DFT results

ordered Sn$_{0.25}$Ge$_{0.75}$SSe$_{0.5}$Te$_{0.5}$ (Cm, monoclinic) by LDA (remark: doubtful: it includes the strain energy of another functional's geometry) => energy of mixing from Ge2S2SeTe and Sn2S2SeTe in the Pm structure 40.88 meV/atom